{"formula": "F adatom on Ru(0001) precovered with 15.7 Si atoms per nm²", "case": "in-plane cell area 1.02 nm²", "xc": "rev-vdW-DF2", "remark": "the layer is metastable", "Bader charge on the adsorbate (net) [e]": -0.87, "adsorption-induced work function shift Δφ [eV]": 0.09, "highest unscaled harmonic adsorbate frequency ω_max [cm⁻¹]": 623}